Crystal  System  Method  Remark  Initial-state O 1s binding-energy shift (relative to its element's mean in the defect-free film) [eV]  Initial-state O 1s binding-energy shift (relative to the same atom without the defect) [eV]
InGaZnO4 (amorphous)  O atom (bonded to 1 In, 1 Ga and 1 Zn; 1.95 Å from the defect) at an O vacancy holding two H (charge +2; as one H on metal and a hydroxyl; the missing O was bonded to 3 In and 1 Zn; nearest metals In at 1.8 Å, Zn at 2.0 Å, In at 2.4 Å, In at 2.6 Å and Ga at 3.5 Å)  r²SCAN  not checked against measurements; a learned potential made the glass; includes a lasting rearrangement of the glass; without the cell's charged background, about 0.2 eV higher per unit of positive charge; with the core hole its sign may differ  0.13  0.35